DFT results

Q: What does r²SCAN with spin–orbit coupling give for cubic CrAl7 (Fm-3m)?
A: The spin-only magnetisation is 0.33 T.

Q: What does r²SCAN with spin–orbit coupling give for hexagonal Sc2Co3Zn (P63/mmc)?
A: The spin-only magnetisation is 0.49 T.

Task: estimate the r²SCAN with spin–orbit coupling result for tetragonal Sc5Co4Ni (P4/mmm).
Answer: spin-only magnetisation 0.09 T

Task: estimate the r²SCAN with spin–orbit coupling result for tetragonal FeCoZn (I4mm).
Answer: spin-only magnetisation 1.46 T